First-principles data

Calculations on the band of the rock of CH3 bonded to O (2 modes per cell) at the reacting site after the step MeOH → OMe* + H* (MeOH dissociates at a bond to H) on (2×2)-O/Ru(0001), 0.25 ML in hcp hollow sites (1.0 nm² cell) with r2SCAN+rVV10 (remark: such values missed their lab check in r2SCAN+rVV10; the product may have lower forms) yield a harmonic frequency ω of the band's lowest-frequency mode of 1146 cm-1 and a highest harmonic frequency in the band of 1154 cm-1. Calculations on the band of the wag of SH2 bonded to Zn (mixed with the rock of SH2 bonded to Zn; the higher in wavenumber of 2 such; 2 modes per cell) at the reacting site before the step S-H* + MoO2Cl2 → S-MoO2Cl* + HCl on zinc-blende ZnS(110) with 1 ML of H2S (one per surface Zn), one-third dissociated into SH and H (1.2 nm² cell) with r2SCAN+rVV10 yield a harmonic frequency ω of the band's lowest-frequency mode of 625 cm-1 and a highest harmonic frequency in the band of 650 cm-1. Calculations on the band of the Si-O stretch of OH bonded to La and Si (2 modes per cell) at the reacting site before the step La-O-H* + Hf(NMe2)4 → La-O-Hf(NMe2)3* + HNMe2 (earlier: LaCp3 binds at O-H and loses Cp as CpH, then H2O replaces the grafted group's Cp with OH, releasing CpH (twice)) on low-cristobalite SiO2(101) (single-silanol coverage: 4.9 nm⁻²) (1.6 nm² cell) with r2SCAN+rVV10 (remark: such values missed their lab check in r2SCAN+rVV10; other bonds also changed, which the equation doesn't show) yield a harmonic frequency ω of the band's lowest-frequency mode of 931 cm-1 and a highest harmonic frequency in the band of 947 cm-1. With r2SCAN+rVV10, we obtain for the band of the antisymmetric deformation of CH3 bonded to Al (2 modes per cell) at the reacting site after the step O-H* + AlMe3 → O-AlMe2* + CH4 on hydroxylated m-HfO2(-111) with 2.3 terminal and 2.3 bridging OH groups per nm² (1.3 nm² cell) (remark: such values missed their lab check in r2SCAN+rVV10; the product may have lower forms) a harmonic frequency ω of the band's lowest-frequency mode of 1436 cm-1 and a highest harmonic frequency in the band of 1443 cm-1. With r2SCAN+rVV10, we obtain for the band of the rock of NH2 bonded to Si (4 modes per cell) at the reacting site before the step N-H* + Hf(NMe2)4 → N-Hf(NMe2)3* + HNMe2 on β-Si3N4(10-10) covered with NH2 (4.5 nm⁻²) and NH (4.5 nm⁻²) (1.3 nm² cell) (remark: such values missed their lab check in r2SCAN+rVV10) a harmonic frequency ω of the band's lowest-frequency mode of 927 cm-1 and a highest harmonic frequency in the band of 938 cm-1. Calculations on the band of the umbrella of CH3 bonded to N (mixed with the antisymmetric deformation of CH3 bonded to Si; 2 modes per cell) at the reacting site after the step SiMe3(NMe2) → SiMe3* + NMe2* on bare Ag(111) (1.2 nm² cell) with r2SCAN+rVV10 (remark: such values missed their lab check in r2SCAN+rVV10; the product may have lower forms) yield a harmonic frequency ω of the band's lowest-frequency mode of 1412 cm-1 and a highest harmonic frequency in the band of 1437 cm-1.